DFT results

At the PBEsol (partly with r2SCAN force constants) + T-matrix and Boltzmann transport level, a Zn substitutional on C (Zn_C) in β-SiC (charge state +4, off-site Zn (interstitial–vacancy-like), free-carrier scattering neglected, defect concentration 1×10²⁰ cm⁻³) (remark: the same calculation in r2SCAN missed its lab check on dopants that give free carriers; the defect's scattering is probably a little low; may not be converged in the phonon mesh; from a small supercell, whose images affect the defect strongly) shows a κ_lat at 300 K with the defect modeled as a pure force-constant perturbation of 189 W/m-K.